According to r2SCAN meta-GGA, beta-Li3N has a crystallographic density D_x of 1.72 g/cm³ and an E_coh per atom of 2.82 eV/atom. When Li3N (hexagonal, P6/mmm) is measured, the density is 1.27 g/cm³ (298 K).
At the r2SCAN meta-GGA level, VMn2FeB (space group Cmcm) shows a cell volume per atom of 11.4 Å3/atom.
According to r2SCAN meta-GGA, Co2Al2Se2S3 (space group C2, No. 5) has a max. AM spin splitting of 0.26 eV, a mean altermagnetic band splitting of 0.050 eV and an altermagnetic (AM) stabilisation energy ΔE = min(E_non-AM) − min(E_AM) of 9.1 meV per magnetic atom.
According to r2SCAN meta-GGA, VZnAl2 (space group P4/mmm) has a crystallographic density D_x of 5.03 g/cm³ and an E_coh per atom of 3.54 eV/atom.
At the DD-r2SCANH with spin-orbit coupling level, Fr2GeH6 (space group Fm-3m, No. 225) shows a DD-r²SCANH E_g(min. direct) − E_g(fundamental) of 0.36 eV.
According to r2SCAN+rVV10, Na6PdI6Br2 (space group Fm-3m, No. 225) has a formation energy from the elements of -1.26 eV/atom.
At the r2SCAN meta-GGA level, Lu2B4O8(C2O4) (space group C2, No. 5) shows a formation energy from the elements of -2.52 eV/atom.
According to GW (G0W0@r2SCAN), RbAgC2 (space group P-6m2, No. 187) (start: r²SCAN) has a calculated band-gap energy of 5.17 eV.
At the G0W0@r2SCAN level, Pa2O4S (space group R-3m, No. 166) (start: r²SCAN) shows a lowest direct r2SCAN+G0W0 bandgap of 3.20 eV and a difference between the direct and fundamental band gaps (G0W0 from r2SCAN) of 0.16 eV.
At the r2SCAN meta-GGA level, hexagonal Y2O2S shows an optical dielectric constant calculated with r2SCAN of 4.73.
According to r2SCAN meta-GGA, Hf3Te2S2Br4 (space group P2/m, No. 10) has a cell volume per atom of 30.9 Å3/atom.
At the GGA-PBE level, NdIrAl4Si2 (space group P4/mmm, No. 123) shows a cell volume per atom of 18.2 Å3/atom.